Calculated properties

r2SCAN+rVV10 gives the etch step (*N)2(*NH)SiCl + HF(g) + HF(g) → (*N)2(*NH)SiF + HCl(g) + HF(g) (HF replacing Cl, with a second HF as the proton's relay) on β-phase Si₃N₄ (0001) surface functionalized with chlorine at 6.0 atoms/nm² and NH at 6.0 groups/nm² (1.50 nm² supercell) a Si-F distance at the transition state (a bond that the reaction forms) of 2.05 Å, a F-H distance at the transition state (a bond that the reaction forms) of 1.32 Å, a Cl-H distance at the transition state (a bond that the reaction forms) of 1.78 Å, a F-H distance at the transition state (a bond that the reaction breaks, shorter of two) of 1.01 Å, a F-H distance at the transition state (a bond that the reaction breaks, longer of two) of 1.03 Å and a scissile Si–Cl bond length in the transition structure of 2.36 Å.